Computed values

CdMgTe2(11-20) surface (space group No. 156), 7.0 Å slab; DFT-PBEsol (remark: doubtful: it includes the strain energy of another functional's geometry); E_surf 0.30 J/m²
WMoSi4(1 0 0) surface (space group No. 65), 4.6 Å slab; PET-OMAD-S (machine-learned potential); E_surf 2.24 J/m²
CaN2(1 0 0) surface (space group No. 139), 7.1 Å slab; DFT-r2SCAN; E_surf 0.72 J/m²
ZnSiPAs(11-20) surface (space group No. 160), 3.9 Å slab; DFT-PBEsol (remark: doubtful: it includes the strain energy of another functional's geometry); E_surf 0.51 J/m²
omega-phase Ti(11-20) surface, 11.4 Å slab; DFT (LDA) (remark: doubtful: it includes the strain energy of another functional's geometry); E_surf 2.30 J/m² [expt.: Ti (P63/mmc): mean surface energy 1.7 J/m²]
Au (space group Fm-3m), (111) surface, 4.7 Å film; PET-MAD-S 1.6 (machine-learned potential); E_surf 0.84 J/m² [expt.: Au (fcc, Fm-3m): mean surface energy 1.4 J/m² (solid surface tension)]
PtSnS(0 0 1) surface (space group No. 198), 9.2 Å slab; DFT-PBEsol; E_surf 1.00 J/m²
HfTiSi2(0 1 0) surface (space group No. 26), 10.2 Å slab; DFT-PBEsol; E_surf 2.62 J/m²
HfCoIrSi2(1 1 0) surface (space group No. 67), 9.5 Å slab; DFT-PBEsol; E_surf 2.27 J/m²
Sc2In2AlN5 (space group C2/m), (100) surface, 9.1 Å film; DFT-PBE (remark: doubtful: it includes the strain energy of another functional's geometry); E_surf 2.40 J/m²
PtHgPb4 (space group I422), (100) surface, 7.6 Å film; DFT-PBE; E_surf 0.34 J/m²
Hf3Zr2(0 0 1) surface (space group No. 12), 7.2 Å slab; PET-OMat-S (machine-learned potential); E_surf 1.69 J/m²
TaWGeSi3(0 1 0) surface (space group No. 38), 9.2 Å slab; optB86b-vdW (remark: doubtful: it includes the strain energy of another functional's geometry); E_surf 2.33 J/m²
zinc-blende GaAs (space group F-43m), (110) surface, 12.1 Å film; SCAN (remark: doubtful: it includes the strain energy of another functional's geometry); E_surf 0.73 J/m² [expt.: surface energy 0.76 J/m² (single crystal, (110) face, double cantilever beam)]
rock-salt BaS(1 1 0) surface, 11.4 Å slab; PBEsol+D3(BJ); E_surf 0.98 J/m²
vacancy-ordered double perovskite Rb2SnCl6 (space group Fm-3m), (111) surface, 17.5 Å film; DFT-r2SCAN; E_surf 0.08 J/m²
GeSiN2O(0 1 0) surface (space group No. 8), 9.0 Å slab; PBE+D3(BJ) (remark: doubtful: it includes the strain energy of another functional's geometry); E_surf 2.03 J/m²
Ga2NAs (space group P3m1), (11-20) surface, 7.3 Å film; PET-OMAD-S (machine-learned potential); E_surf 0.12 J/m²
GaAlP2(11-20) surface (space group No. 156), 9.6 Å slab; PBE+D3(BJ); E_surf 1.00 J/m²
NbAl(11-20) surface (space group No. 187), 10.3 Å slab; DFT-PBE; E_surf 1.80 J/m²
SrCu2Sb2(1 0 0) surface (space group No. 129), 4.5 Å slab; MACE-MPA-0 (machine-learned potential); E_surf 0.52 J/m²
InGaAs2 (space group Cm), (010) surface, 10.4 Å film; DFT-PBE (remark: doubtful: it includes the strain energy of another functional's geometry); E_surf 0.49 J/m²
Sc2AlN3(10-10) surface (space group No. 164), 10.8 Å slab; PW91 (remark: doubtful: it includes the strain energy of another functional's geometry); E_surf 2.92 J/m²
α-LiGaO2(11-20) surface, 8.7 Å slab; DFT-PBEsol (remark: doubtful: it includes the strain energy of another functional's geometry); E_surf 1.90 J/m²